{"compound": "ZrNbN2", "space_group": "Imma, #74", "system": "-0.5% axial strain in the [100] direction", "method": "DFT (r2SCAN)", "volume per atom [Å³ per atom]": 11}
{"compound": "ScPb2PS6", "space_group": "Fm-3m, #225", "system": "2 GPa", "method": "vdW-DF2", "volume per atom [Å³ per atom]": 23}
{"compound": "Pb2ZrTiO6", "space_group": "I4mm, #107", "method": "r2SCAN+rVV10", "remark": "doubtful: it relaxed to a cell whose proportions differ from the given one's by over 8%", "volume per atom [Å³ per atom]": 13}
{"compound": "TiTaSi4", "space_group": "P21/m, #11", "system": "under biaxial strain of +1% in the (001) plane", "method": "PET-OMAD-S (machine-learned potential)", "volume per atom [Å³ per atom]": 14}